Simulation summary

## Al3Ba on amorphous Al2O3
DFT (r2SCAN) results
remark: a learned potential made the glass; this method failed a lab check: effective work function on HfO₂
effective metal work function: 3.314 eV

## Mn3Ti on amorphous HfO2
DFT (r2SCAN) results
remark: a learned potential made the glass; this method failed a lab check: effective work function on HfO₂
effective metal work function: 3.783 eV

## Pd3Hf on a-HfO2
DFT (r2SCAN) results
remark: a learned potential made the glass; this method failed a lab check: effective work function on HfO₂
effective metal work function: 4.145 eV

## IrZr on a-Al2O3
DFT (r2SCAN) results
remark: a learned potential made the glass; this method failed a lab check: effective work function on HfO₂
effective metal work function: 3.705 eV

## largely disordered SrTl on a-HfO2
DFT (r2SCAN) results
remark: a learned potential made the glass; this method failed its lab check
effective metal work function: 3.373 eV

## Ti3Ni on a-SiO2
DFT (r2SCAN) results
remark: a learned potential made the glass
effective metal work function: 3.731 eV
vacuum work function of the electrode cleaved from the insulator: 3.518 eV
W_sep (unrelaxed): 3.028 J/m2

## crystalline TiZr on a-HfO2, with 2 O/nm² at the interface
DFT (r2SCAN) results
remark: a learned potential made the glass; this method failed its lab check
effective metal work function: 3.668 eV

## crystalline W3HfN4 on a-ZrO2, with 4.5 O/nm² at the interface
DFT (r2SCAN) results
remark: a learned potential made the glass; this method failed its lab check
effective metal work function: 4.382 eV

## Zn3Si on a-ZrO2
DFT (r2SCAN) results
remark: a learned potential made the glass; this method failed a lab check: effective work function on HfO₂
effective metal work function: 3.942 eV

## AuMn on a-SiO2
DFT (r2SCAN) results
remark: a learned potential made the glass
effective metal work function: 4.570 eV
vacuum work function of the electrode cleaved from the insulator: 4.757 eV
W_sep (unrelaxed): 0.178 J/m2

## crystalline WZrN2 on amorphous ZrO2 with 4.5 O/nm² between them
DFT (r2SCAN) results
remark: a learned potential made the glass; this method failed its lab check
effective metal work function: 4.043 eV

## largely disordered Sc3Tl on a-HfO2
DFT (r2SCAN) results
remark: a learned potential made the glass; this method failed its lab check
effective metal work function: 3.448 eV